Calculated properties

We ran rigid-ion Morse (force field) on the (11-20) facet of MgZn2O3 (space group P3m1) (8.2 Å thick) and found that its specific surface energy is 1.3 J m⁻².
When the (11-20) facet of Sn2GePb (space group P3m1) (4.5 Å thick) is calculated with PBEsol, the specific surface energy is 0.5 J m⁻².
We ran WC on Pd3Sb4 (space group C2/m) and found that its DOS within ~0.4 eV of EF is 0.447 states/eV per atom.
We ran PBE on the (11-20) facet of WSiC2 (space group P3m1) (7.7 Å thick) and found that its work function Φ is 4.6 eV.
We ran HSE06 on Hg2ZnCdTe4 (space group I-42m) (remark: doubtful: it includes the strain energy of another functional's geometry) and found that its HgZnTe2–HgCdTe2 mixing energy (P-4m2 endmembers as reference) is -0.656 meV/atom.
When the (100) facet of TiNb2Al9 (space group C2/m) (6.8 Å thick) is calculated with LDA, the mean distance to the closest neighbouring atom is 2.636 angstrom, the separation of the film's two opposite outermost atomic planes is 4.887 angstrom and the smallest interatomic separation is 2.604 angstrom.
When the (110) surface of NbP (space group I41md) (3.5 Å film) is calculated with PBE (remark: doubtful: it includes the strain energy of another functional's geometry), the specific surface energy is 2.1 J m⁻².
We ran PBEsol on Lu2Pd2In (space group P4/mbm) (remark: doubtful: the k-mesh, or the interpolation on it, may be too coarse) and found that its DOS within ~0.2 eV of EF is 0.564 states/eV per atom.
We ran LDA on the (010) facet of SiSn (space group Imm2) (H-terminated 4.2 Å slab) and found that its slab thickness between the outermost non-H nuclei is 2.487 angstrom and its closest contact distance among atoms other than hydrogen is 2.409 angstrom.
Experimentally, Zn0.8Mg0.2O (alloy, wurtzite, P63mc) has an optical gap of 3.75 eV (film, 300 K, nominal composition, Mg fraction 0.1725 by EDX, Tauc plot of absorption). We ran HSE06@PBE on MgZn4O5 (space group Cm) and found that its calculated largest Eg near the Fermi energy is 2.903 eV and its calculated E_gap (HOMO-LUMO) is 2.903 eV.
When the (110) facet of chalcopyrite-type zinc silicon phosphide (13.4 Å thick) is calculated with PBE, the CBM depth below vacuum is 4.6 eV.
We ran PBEsol on the (11-20) facet of Al3AsSb2 (space group P3m1) (8.5 Å thick) and found that its calculated bandgap is 0.7 eV.
When In2Ga3P2Sb3 (space group Imm2) is calculated with PBEsol, the formation enthalpy is -0.2 eV/atom.
When CSi2 (space group P-3m1) is calculated with rev-vdW-DF2, the DOS within ~0.2 eV of EF is 0.206 states/eV per atom.
As measured, LiTaO3 (R3c) has a band gap of 4.7 eV. We ran mBJ on ilmenite-type lithium tantalate (space group R-3) and found that its calculated largest Eg near the Fermi energy is 5.681 eV and its calculated E_gap (HOMO-LUMO) is 5.681 eV.
We ran r²SCAN on the (001) facet of ZrTiSi4 (space group P2/c) (6.4 Å thick) and found that its calculated bandgap is 0.0 eV.